Computed values

## amorphous In2O3, In atom (bonded to 5 O; 3.32 Å from the defect) at interstitial H (charge +1; as a hydroxyl; nearest metals In at 2.5 Å, In at 2.6 Å, In at 2.9 Å, In at 3.1 Å and In at 3.3 Å)
DFT (r2SCAN) results
remark: not checked against measurements; a learned potential made the glass; the structure isn't a minimum in HSE06; without the cell's charged background, about 0.2 eV higher per unit of positive charge; with the core hole its sign may differ
initial-state In 1s binding-energy shift (relative to its element's mean in the defect-free film): 0.30 eV
initial-state In 1s binding-energy shift (relative to the same atom without the defect): 0.16 eV

## a-InGaZnO₄ at a low density of 4.75 g/cm³, In atom (bonded to 5 O; 3.85 Å from the defect) at an O vacancy holding one H (charge +1; as H on metal; the missing O was bonded to 2 Ga and 1 Zn; nearest metals Zn at 2.0 Å, Ga at 2.5 Å, Ga at 3.3 Å, In at 3.6 Å and In at 3.7 Å)
DFT (r2SCAN) results
remark: not checked against measurements; a learned potential made the glass; includes a lasting rearrangement of the glass; without the cell's charged background, about 0.2 eV higher per unit of positive charge; with the core hole its sign may differ
initial-state In 1s binding-energy shift (relative to its element's mean in the defect-free film): 0.60 eV
initial-state In 1s binding-energy shift (relative to the same atom without the defect): 0.26 eV